Computed values

[HSE06 on r2SCAN geometries] a-InGaZnO₄ model prepared by cooling at 3 K/ps, In atom (bonded to 5 O at 2.07 to 2.26 Å), defect-free, melt-quenched sample 8 (remark: such values missed their lab check, which had only other elements; a learned potential made the glass; the sign means little, as η is near 1): quadrupole coupling C_Q of ¹¹⁵In = 159 MHz
[LAK on r2SCAN geometries] a-InZnO (In:Zn = 1:3), In atom (bonded to 5 O; 3.88 Å from the defect) at an O vacancy holding one H (charge -1; as H on metal; the missing O was bonded to 1 In and 3 Zn; nearest metals In at 1.4 Å, Zn at 1.8 Å, Zn at 2.1 Å, Zn at 2.7 Å and Zn at 3.3 Å) (remark: such values missed their lab check, which had only other elements; a learned potential made the glass; it may ionize in a larger cell; metals trap two of the electrons, and in HSE06 such forms are almost never as stable as charge +1): quadrupole coupling C_Q of ¹¹⁵In = -218 MHz
[DFT (r2SCAN)] a-InGaO (In:Ga = 3:1), In atom (bonded to 5 O; 3.08 Å from the defect) at interstitial H (charge -1; as H on metal; nearest metals In at 1.8 Å, In at 2.2 Å, In at 2.5 Å, In at 3.0 Å and In at 3.1 Å) (remark: such values missed their lab check, which had only other elements; a learned potential made the glass; usually not the lowest form at this charge): quadrupole coupling C_Q of ¹¹⁵In = 206 MHz, field-gradient asymmetry η = 0.71
[LAK on r2SCAN geometries] amorphous In-Ga-Zn oxide (In:Ga:Zn = 2:2:1), In atom (bonded to 6 O; 2.63 Å from the defect) at interstitial H (charge -1; as a hydroxyl; nearest metals In at 2.6 Å, In at 2.8 Å, In at 2.9 Å, Ga at 3.0 Å and In at 3.1 Å) (remark: such values missed their lab check, which had only other elements; a learned potential made the glass; the structure isn't a minimum in HSE06; metals trap two of the electrons, and in HSE06 such forms are almost never as stable as charge +1; includes a lasting rearrangement of the glass): quadrupole coupling C_Q of ¹¹⁵In = 225 MHz
[LAK on r2SCAN geometries] In-Ga-Zn oxide (amorphous, 4:1:1 metal atomic ratio), In atom (neighbours O at 2.07, 2.11, 2.16 and 2.21 Å; H at 1.80 Å; nearest metal Ga at 3.03 Å; 1.6 Å from the defect) at an O vacancy holding two H (charge +2; as one H on metal and a hydroxyl; the missing O was bonded to 2 In, 1 Ga and 1 Zn; nearest metals In at 1.6 Å, Ga at 2.4 Å, In at 2.5 Å, Zn at 2.8 Å and In at 3.7 Å) (remark: such values missed their lab check, which had only other elements; a learned potential made the glass): quadrupole coupling C_Q of ¹¹⁵In = -187 MHz, field-gradient asymmetry η = 0.48
[HSE06 on r2SCAN geometries] a-InZnO (In:Zn = 1:1), In atom (bonded to 5 O; 3.97 Å from the defect) at interstitial H (charge -1; as H on metal; nearest metals Zn at 1.7 Å, Zn at 1.8 Å, In at 2.2 Å, Zn at 3.3 Å and Zn at 3.3 Å) (remark: such values missed their lab check, which had only other elements; a learned potential made the glass; usually not the lowest form at this charge; includes a lasting rearrangement of the glass): quadrupole coupling C_Q of ¹¹⁵In = -111 MHz
[LAK on r2SCAN geometries] a-InGaO (In:Ga = 1:1), In atom (bonded to 5 O and 1 H; to 6 O without the defect; 2.03 Å from the defect) at interstitial H (charge -1; as H on metal; nearest metals Ga at 1.7 Å, In at 2.0 Å, In at 2.7 Å, Ga at 3.0 Å and In at 3.6 Å) (remark: such values missed their lab check, which had only other elements; a learned potential made the glass; usually not the lowest form at this charge): quadrupole coupling C_Q of ¹¹⁵In = -260 MHz
[LAK on r2SCAN geometries] In-Ga-Zn oxide (amorphous, 4:2:3 metal atomic ratio), In atom (bonded to 6 O at 2.10 to 2.39 Å), defect-free, melt-quenched sample 4 (remark: such values missed their lab check, which had only other elements; a learned potential made the glass): quadrupole coupling C_Q of ¹¹⁵In = -148 MHz
[DFT (r2SCAN)] In-Ga-Zn oxide (amorphous, 3:2:1 metal atomic ratio), In atom (with a share of the trapped electrons; neighbours O at 2.07, 2.18, 2.22, 2.31 and 2.48 Å; nearest metal In at 2.87 Å; 4.16 Å from the defect) at interstitial H (charge -1; as a hydroxyl; nearest metals Zn at 2.5 Å, Ga at 2.5 Å, In at 2.7 Å, In at 2.8 Å and Ga at 3.0 Å) (remark: such values missed their lab check, which had only other elements; a learned potential made the glass; metals trap two of the electrons, and in HSE06 such forms are almost never as stable as charge +1): quadrupole coupling C_Q of ¹¹⁵In = -268 MHz, field-gradient asymmetry η = 0.79
[HSE06 on r2SCAN geometries] In-Ga-Zn oxide (amorphous, 5:1:6 metal atomic ratio), In atom (bonded to 5 O at 2.04 to 2.20 Å), defect-free, melt-quenched sample 4 (remark: such values missed their lab check, which had only other elements; a learned potential made the glass): quadrupole coupling C_Q of ¹¹⁵In = -149 MHz
[DFT (r2SCAN)] In-Ga-Zn oxide (amorphous, 2:1:1 metal atomic ratio), In atom (bonded to 7 O; to 6 O without the defect; 3.81 Å from the defect) at an O vacancy holding one H (charge +1; as H on metal; the missing O was bonded to 3 In and 1 Zn; nearest metals Zn at 1.9 Å, In at 2.2 Å, In at 2.4 Å, In at 2.6 Å and In at 3.5 Å) (remark: such values missed their lab check, which had only other elements; a learned potential made the glass): quadrupole coupling C_Q of ¹¹⁵In = -80 MHz, field-gradient asymmetry η = 0.63
[DFT (r2SCAN)] amorphous In-Ga-Zn oxide (In:Ga:Zn = 2:1:3), In atom (bonded to 5 O; to 6 O without the defect; 2.52 Å from the defect) at interstitial H (charge -1; as H on metal; nearest metals In at 1.8 Å, In at 2.5 Å, In at 2.9 Å, In at 3.2 Å and Zn at 3.3 Å) (remark: such values missed their lab check, which had only other elements; a learned potential made the glass; usually not the lowest form at this charge): quadrupole coupling C_Q of ¹¹⁵In = -247 MHz, field-gradient asymmetry η = 0.36
[LAK on r2SCAN geometries] a-InZnO (In:Zn = 1:2), In atom (bonded to 5 O; 3.09 Å from the defect) at interstitial H (charge +1; as a hydroxyl; nearest metals Zn at 2.4 Å, Zn at 2.6 Å, Zn at 2.6 Å, Zn at 2.6 Å and Zn at 2.7 Å) (remark: such values missed their lab check, which had only other elements; a learned potential made the glass; the structure isn't a minimum in HSE06): quadrupole coupling C_Q of ¹¹⁵In = 163 MHz
[DFT (r2SCAN)] In-Ga-Zn oxide (amorphous, 1:1:2 metal atomic ratio), In atom (bonded to 5 O; to 6 O without the defect; 2.47 Å from the defect) at interstitial H (charge +1; as a hydroxyl; nearest metals In at 2.5 Å, In at 2.6 Å, Zn at 2.7 Å, In at 2.8 Å and Zn at 2.8 Å) (remark: such values missed their lab check, which had only other elements; a learned potential made the glass; the sign means little, as η is near 1): quadrupole coupling C_Q of ¹¹⁵In = 334 MHz, field-gradient asymmetry η = 0.99
[DFT (r2SCAN)] In-Ga-Zn oxide (amorphous, 1:3:6 metal atomic ratio), In atom (bonded to 5 O; 2.65 Å from the defect) at interstitial H (charge +1; as a hydroxyl; nearest metals Ga at 2.4 Å, In at 2.6 Å, In at 2.6 Å, Zn at 2.7 Å and Zn at 2.9 Å) (remark: such values missed their lab check, which had only other elements; a learned potential made the glass): quadrupole coupling C_Q of ¹¹⁵In = 252 MHz, field-gradient asymmetry η = 0.62
[LAK on r2SCAN geometries] In-Ga-Zn oxide (amorphous, 2:1:2 metal atomic ratio), In atom (bonded to 4 O and 1 H; to 5 O without the defect; 2.10 Å from the defect) at an O vacancy holding one H (charge +1; as H on metal; the missing O was bonded to 3 In; nearest metals In at 2.1 Å, In at 2.1 Å, In at 2.6 Å, In at 3.3 Å and Zn at 3.5 Å) (remark: such values missed their lab check, which had only other elements; a learned potential made the glass; the sign means little, as η is near 1): quadrupole coupling C_Q of ¹¹⁵In = 109 MHz